DFT results

DFT-r2SCAN run on Nb3Zr (space group Immm, #71) finished: lightness in the CIE L*a*b* color space = 79, CIE 1976 a* coordinate = 3, color parameter b* = 2, CIELAB chroma C* = 4
DFT-r2SCAN run on CeH7Mg2 (space group P4_12_12, #92) finished: average Bader volume per Ce atom = 18.8 Å3, average Bader volume per Mg atom = 5.5 Å3, average Bader volume per H atom = 9.0 Å3